Computed values

W2C [No. 162], K dissolved, element-rich limits at μi = μi(pure element) or where a vacancy formation energy reaches zero, other compounds neglected by PBEsol on r2SCAN geometries (remark: the same calculation in r2SCAN missed its lab check) → equilibrium activation energy of diffusion by W vacancies, from its most stable site (W-rich) 4.72 eV, equilibrium activation energy of diffusion by W vacancies, from its most stable site (C-rich) 4.61 eV